First-principles data

Compound  Case  Method  Remark  BE(Pt 4f7/2) relative to the Fermi edge with single-line experimental calibration [eV]  XPS chemical shift of Pt 4f7/2 from the substrate component [eV]  Pt 4f7/2 BE shift from the substrate line (initial-state part only) [eV]  Final-state term of ΔE_B(Pt 4f7/2) relative to the substrate peak [eV]
pristine Pt(111)  surface Pt atom (bonded to 9 Pt, and to C of the adsorbate; 0.3 Å above the adsorbate-free surface's top heavy atom) beside the adsorbed product of the step SiMe3* → SiMe2* + Me* (earlier: SiMe3(NMe2) dissociates at its bond to NMe2), adsorbed at an areal density of 0.94/nm²  r2SCAN ΔSCF on r2SCAN+rVV10 geometries  its lab check passed, but had no case like this; the program warned about the relaxation's electronic state; the product may have lower forms  71.56  0.50  0.05  0.45